DFT results

At the r2SCAN level, lutetium substituting for lanthanum (LuLa) in RuLaGeSi2 (I4mm) (substituted fraction x = 1/9) shows a length of lattice vector a of 4.276 Å, a lattice parameter c of 10.14 Å, an average bond length at the dopant site (17 nearest neighbors) of 3.272 Å and a volumetric strain based on volume per atom of -0.902 %.